Simulation summary

At the PBEsol on HSE06 geometries level, Mo_{Zn} in wurtzite ZnO in P6_3mc (charge +2, spin 1, about C3v symmetry, nucleus: Mo with 5 O at 1.91 to 2.19 Å, part of the defect and with the most spin) (remark: transition-metal guests' couplings missed their lab check; the orbital term is left out, and may be large) shows an isotropic hyperfine coupling constant a_iso of ⁹⁵Mo of 60.5 MHz and an anisotropic ⁹⁵Mo hyperfine constant b (A∥ = a + 2b) of -14.9 MHz.